## C₁₄H₂₀O₄ (P-1)
r2SCAN+rVV10 results
mean electron mass: 9.20 electron masses

## Ga₄ZrY (Immm)
DFT-r2SCAN results
calculated band gap: 0.00 eV

## ZnRuCr (I4mm)
DFT-r2SCAN results
mean Bader charge (Cr): 0.75 e
mean Bader charge (Ru): -0.76 e
mean Bader charge (Zn): 0.00 e

## ThCr2B6 (Immm)
DFT-r2SCAN results
states at the Fermi level per eV per atom of its element (Th 6d): 0.12
states at the Fermi level per eV per atom of its element (Th 5f): 0.27
states at the Fermi level per eV per atom of its element (Cr 3d): 0.82
states at the Fermi level per eV per atom of its element (B 2p): 0.078

## Ru₂LiO₄ (Pnma), 99Ru Mössbauer spectrum
DFT-r2SCAN results
mean isomer shift against Ru metal: -0.44 mm/s

## PtPd₂Ge (Fmmm)
DFT-r2SCAN results
absorption of a small sphere in water (400 to 700 nm): 13 μm²/μm³
absorption of a small sphere in water (700 to 1350 nm): 3.4 μm²/μm³

## Al₃TiSc₄ (P4/mmm)
DFT-r2SCAN results
absorption of a small sphere in water (400 to 700 nm): 15 μm²/μm³
absorption of a small sphere in water (700 to 1350 nm): 3.8 μm²/μm³

## Ni₃Mn₃AsP₂ (P-62m)
DFT-r2SCAN results
energy of formation: -0.54 eV per atom

## CsDy(C₂O₄)(SO₄)·H₂O (P2₁/c)
r2SCAN+rVV10 results
mean Bader charge (Cs): 0.92 e
mean Bader charge (Dy): 2.34 e
mean Bader charge (H): 0.64 e
mean Bader charge (C): 1.75 e
mean Bader charge (S): 4.11 e
mean Bader charge (O): -1.35 e

## indium monosulfide (Immm)
r2SCAN+rVV10 results
electrons per atom (filled shells, In 5s): 1.1
band centre from the valence band top (filled shells, In 5s): -4.92 eV
electrons per atom (filled shells, In 5p): 1.6
electrons per atom (filled shells, S 3p): 4.6
band centre from the valence band top (filled shells, S 3p): -2.35 eV

## AuNa₂Rb₃Sb₂ (R-3m)
r2SCAN+rVV10 results
calculated least direct gap with spin-orbit coupling: 1.60 eV

## Cu₂LaBaO₅ (P4/mmm)
DFT-r2SCAN results
log moment slope with log volume: 0.68
hydrostatic bulk modulus: 134 GPa